Calculated properties

Compound; Case; Method; Remark; Result
polar o-phase (Pca21) HfO₂ (011) film with 8 layers of metal ions and vacuum on both sides; polar axis: c, surface substitution: O by NH, 1 per face, cell area: 37 Å²; r2SCAN+rVV10; "not checked against measurements; it may have no barrier to the lower form; only metastable"; "mean Bader charge of the cations in cation layer 7 from the face the polarization points toward 2.62 e; mean Bader charge of the cations in cation layer 8 from the face the polarization points toward 2.57 e"
polar o-phase (Pca21) ZrO₂ (101) film with 8 layers of metal ions and vacuum on both sides; polar axis along c, 2 H₂O adsorbed on each surface and 1 H⁺ transferred from the positive to the negative surface per 37 Å² cell; r2SCAN+rVV10; not checked against measurements; "mean Bader charge of the cations in cation layer 7 from the face the polarization points toward 2.69 e; mean Bader charge of the cations in cation layer 8 from the face the polarization points toward 2.67 e"
free-standing (112) slab of tetragonal (P42/nmc) Hf₀.₅Zr₀.₅O₂ with 8 cation layers; indexing cell: 3.6 × 3.6 × 5.2 Å, cation order: alternating Hf/Zr planes, H₂O coverage: 1 per 37 Å² cell on each face; r2SCAN+rVV10; "not checked against measurements; it may have no barrier to the lower form; sensitive to the arrangement of H; only metastable"; "cation Bader charge averaged over cation layer 7 (layer 1 at the face with the higher vacuum level) 2.65 e; cation Bader charge averaged over cation layer 8 (layer 1 at the face with the higher vacuum level) 2.64 e"